Calculations on Ag3RbSSe in C2/m with r2SCAN yield a S-site V_zz of 2.33 ×10²¹ V/m², a S-site field-gradient asymmetry parameter of 0.58, an absolute value of eQV_zz/h at the sulfur nucleus of 3.91 MHz and a frequency of the uppermost S NQR line of 2.06 MHz. Calculations on As2NiY2 in P6_3/mmc with r2SCAN yield an Y-site V_zz of -0.71 ×10²¹ V/m², an Y-site field-gradient asymmetry parameter of 0.00, a Ni-site V_zz of 3.56 ×10²¹ V/m², a Ni-site field-gradient asymmetry parameter of 0.00, an absolute value of eQV_zz/h at the nickel nucleus of 14.0 MHz and a frequency of the uppermost Ni NQR line of 6.98 MHz. With r²SCAN+U, we obtain for MnO6Sr2W in C2/m a Sr-site V_zz of -3.97 ×10²¹ V/m², a Sr-site field-gradient asymmetry parameter of 0.53, an absolute value of eQV_zz/h at the strontium nucleus of 29.3 MHz, a frequency of the uppermost Sr NQR line of 4.77 MHz, a Mn-site V_zz of -0.75 ×10²¹ V/m² and a Mn-site field-gradient asymmetry parameter of 0.58. Calculations on RbKZnSn in P21/m with r2SCAN yield a Rb-site V_zz of -2.66 ×10²¹ V/m², a Rb-site field-gradient asymmetry parameter of 0.00, an absolute value of eQV_zz/h at the rubidium nucleus of 8.58 MHz, a frequency of the uppermost Rb NQR line of 4.29 MHz, a K-site V_zz of 0.72 ×10²¹ V/m² and a K-site field-gradient asymmetry parameter of 0.71.